- Co3Al2B2(100) slab in Cmmm, 4.4 Å film: DFT-PBEsol (remark: doubtful: the cell's symmetry or starting geometry may have kept it from a lower structure) workfunction 4.86 eV
- Sc4PdIn3, (110) film, about 9 Å thick (on the ordered crystal's own axes): DFT-HSE06 workfunction 3.79 eV
- VPt in P4/mmm, (110) surface, 17.0 Å film: DFT-PBEsol workfunction 4.81 eV
- NbRh3 in Pm-3m, (111) surface, 8.9 Å film: HSE12+SOC workfunction 4.93 eV
- Co2AgAl4 in R-3m, (11-20) surface, 5.6 Å film: DFT-PBEsol workfunction 4.25 eV
- Rb2MnI6(111) slab in Fm-3m, 19.2 Å film: DFT-HSE06 workfunction 6.00 eV
- Ti6RuCu5(010) slab in Cmm2, 6.5 Å film: DFT-PBEsol workfunction 4.26 eV
- MgPdAu6(110) slab in Fmmm, 11.7 Å film: DFT-PBEsol workfunction 5.00 eV